Formula	System	Theory	Remark	Result
α-cristobalite SiO₂(101) with a single-silanol surface concentration of 4.9 × 10¹⁴ cm⁻²	reaction La-O-H* + ZnEt2 → La-O-ZnEt* + C2H6 (next cycle's ligand exchange; following O-H* + LaCp3 → O-La(C5H5)2* + CpH and then O-La(C5H5)2* + H2O → O-La(C5H5)(OH)* + CpH and then O-La(C5H5)(OH)* + H2O → O-La(OH)2* + CpH; the grafted La is bonded to two O and two OH of the surface), A_cell = 1.63 nm²	RPBE//r2SCAN+rVV10	not checked against measurements; includes a rearrangement of the surface; other bonds change too; the starting surface has a lower form	energy of adsorption of the unreacted species (exothermic taken as negative) -0.04 eV
H-terminated Si(001)-(2×1)	reaction Si(SiH3)4(g) + H* → Si(SiH3)3* + SiH4(g) (exchange with a surface group; the two bonds swap partners) at a surface Si atom, A_cell = 2.36 nm²	HSE06-D3(BJ)//r2SCAN+rVV10 with a CCSD(T) cluster correction	not checked against measurements	energy of adsorption of the unreacted species (exothermic taken as negative) -0.71 eV; E(separated products) − E(separated reactants) -0.81 eV; reaction energy from isolated reactants to adsorbed products (before desorption) -0.84 eV; energy change on desorption of the product molecule (adsorbed → gas) 0.03 eV
Ge(111) with a full layer of H, one on each top Ge atom	etch step (*Ge)3Ge(OCH3) + HF(g) → (*Ge)2GeF(OCH3) + *GeH (HF breaking the Ge-Ge back bond), 1.25 nm² slab cell	HSE06-D3(BJ)//r2SCAN+rVV10	not checked against measurements	adsorption energy of the unreacted molecule (negative = exothermic) -0.55 eV; reaction energy from the separated reactants to the product 0.52 eV